Calculated properties

| crystal | space group | case | theory | remark | log10 of the solubility in O atoms per host atom (100 °C) | log10 of the solubility in O atoms per host atom (400 °C) | log10 of the solubility in O atoms per host atom (800 °C) |
|---|---|---|---|---|---|---|---|
| hexagonal ZrB₂ (zirconium diboride) | #191 | point defect Oᵢ, p(O₂) = 1 bar, compound formation neglected | RPBE on rescaled r2SCAN geometries | not checked against measurements | -29.5 | -18.5 | -13.3 |
| TiTaN2 | I41/amd | interstitial O, under 1 bar of O2, if no compound forms | RPBE on rescaled r2SCAN geometries | not checked against measurements; the real crystal is probably full of vacancies, unlike this ideal one | -24.7 | -16.0 | -11.9 |
| cubic ZrN (zirconium nitride) | #225 | point defect Oᵢ, p(O₂) = 1 bar, compound formation neglected | RPBE on rescaled r2SCAN geometries | not checked against measurements | -3.7 | -4.3 | -4.6 |